Simulation summary

With DFT-LDA, we obtain for a (001)-oriented surface of monoclinic Li$_{2}$SO$_{4}$ (7.9 Å thin film) (remark: doubtful: it includes the strain energy of another functional's geometry) a surface energy of 0.34 J/m².
Calculations on a (010) film of InSn (thickness ≈ 10 Å, indexed as {110} in the underlying cubic cell, Tl substituted for the outermost In) with WC (remark: doubtful) yield a density of states within about 0.2 eV of the Fermi level of 0.546 states/eV per atom.
With r²SCAN, we obtain for Rb$_{2}$NaFeF$_{6}$ (No. 225) a largest spin moment on one atom of 4.260 μB.
Calculations on a sheet of Bi2Te3-type In$_{2}$Te$_{3}$ (3 monolayers) with PBE+D3(BJ) (remark: doubtful) yield a density of states within about 0.2 eV of the Fermi level of 0.326 states/eV per atom.
Calculations on the (100) surface of HfSiO4 (Pmn21) (4.5 Å film) with revPBE yield an ionization energy of 6.16 eV.
Calculations on a sheet of HfSnS4 (C2/m) (2 layers) with DFT-LDA yield an ionization energy of 6.67 eV.
Calculations on cubic Cs$_{2}$AgSbCl$_{6}$ with GGA-PBE yield an electron effective mass of 0.36 electron masses.
Calculations on TiNbN$_{2}$ (No. 187) with rev-vdW-DF2 yield a density of states within about 0.2 eV of the Fermi level of 0.482 states/eV per atom and a mean Fermi velocity of 3.508 10⁵ m/s.
Calculations on SC16 GaAs (Pa-3) with MS2 yield a calculated gap between filled and empty levels of 0.000 eV.
With SevenNet-0 (machine-learned potential), we obtain for A15 Mo$_{3}$Re a volume of 15.8 Å³ per atom.
Calculations on a (10$\bar{1}$0)-oriented surface of wurtzite CdS (14.6 Å thin film) with Stillinger-Weber (force field) yield a surface energy of 0.80 J/m².
With r²SCAN, we obtain for a (100)-oriented surface of MnFe$_{6}$ (No. 12) (4.4 Å thin film) a work function of 4.24 eV.
With GGA-PBE, we obtain for Co (Fm-3m) a lattice constant a of 3.517 Å, a density of 8.999 g/cm³, a mean distance to the nearest neighbour of 2.487 Å and a mean distance from Co to its 12 nearest neighbours of 2.487 Å. In experiments on it, a = 3.552 Å (fcc, 298 K, metastable phase) and the density is 8.7 g/cm³ (β, 293 K).
With GGA-PBE, we obtain for CuIn$_{2}$ (No. 12) a volume of 21.6 Å³ per atom.
Calculations on a sheet of ZrSe$_{2}$ with RPBE yield an electron affinity of 5.00 eV.
Calculations on In$_{4}$Al$_{4}$P$_{4}$Sb$_{3}$As (No. 8) with GGA-PBE (remark: doubtful: so small a gap may close between the k-points) yield a calculated band gap of 0.02 eV.